Computed values

| Crystal | Symmetry | Theory | Result |
|---|---|---|---|
| orthorhombic BaGdO3 | Imma | DFT-r2SCAN | electrons per atom (filled shells, Ba 5p) 5.9; band centre from the Fermi level (filled shells, Ba 5p) -10.70 eV; electrons per atom (filled shells, Gd 5d) 1.4; band centre from the Fermi level (filled shells, Gd 5d) -2.24 eV; electrons per atom (filled shells, Gd 4f) 7.0; band centre from the Fermi level (filled shells, Gd 4f) -2.46 eV |
| K2Ag2Te3 | Cmcm | r2SCAN+rVV10 | electrons per atom (filled shells, Te 5p) 4.8; band centre from the Fermi level (filled shells, Te 5p) -2.64 eV |